ScNpMoO6 in P42nm by DFT (r2SCAN) -> cell volume per atom 12.8 Å³ per atom
CrVO3 in C2 by r²SCAN+U -> cell volume per atom 9.9 Å³ per atom
Sc4Ni3Cu in P4/mmm by DFT (r2SCAN) -> cell volume per atom 15.9 Å³ per atom
Eu2PuMoO6 in C2/m by r²SCAN+U -> cell volume per atom 14.2 Å³ per atom